Crystal & Symmetry & Case & Method & Remark & Result \\
\hline
InGa4N5 & R3m & -1.5% biaxial strain in the (0001) plane & PET-OMat-S (machine-learned potential) & - & ΔE vs. the undeformed cell 6.335 meV/atom; mean biaxial stress (tension positive) -5.498 GPa \\
O4PSc & I-4, #82 & +2.4% (001) biaxial strain, out-of-plane dimension fixed & PBEsol & doubtful & hole effective mass m_h* harmonically averaged over directions 2.034 m₀ \\